{"formula": "H diffusion within the Σ5 symmetric tilt grain boundary with (210) boundary plane and [001] tilt axis in fcc Ir", "xc": "RPBE", "remark": "the same calculation in r2SCAN missed its lab check", "segregation energy relative to the most stable site in bulk Ir (negative = favourable) [eV]": -0.82}